Task: estimate the HSE06 on r²SCAN geometries result for an O atom (bonded to 2 In and 1 Ga; 3.21 Å from the defect) at interstitial H (charge -1; as H on metal; nearest metals Ga at 1.6 Å, Ga at 2.0 Å, Ga at 2.8 Å, Zn at 3.3 Å and In at 3.4 Å) in low-density a-InGaZnO₄ (ρ = 4.75 g/cm³) (remark: such values missed their lab check; a learned potential made the glass; usually not the lowest form at this charge).
Answer: oxygen-17 quadrupolar coupling C_Q 5.33 MHz